r²SCAN+rVV10 predicts that orthorhombic CaTiO3(001) with a cubic Co2MnSi(110) overlayer has a shortest distance across of 1.88 Å and an interface dipole of 1.05 eV.
r²SCAN+rVV10 gives P-62m TaN(10-11) on F-43m ZnS(110) a shortest distance across of 1.97 Å and an interface dipole of -0.273 eV.
r²SCAN+rVV10 predicts that Fm-3m Rh2P(100) on F-43m CdSe(100) has a shortest distance across of 2.39 Å and an interface dipole of 0.566 eV.
r²SCAN+rVV10 gives tetragonal BaTiO3(100) with a cubic Pt(100) overlayer a shortest distance across of 2.10 Å and an interface dipole of 1.18 eV.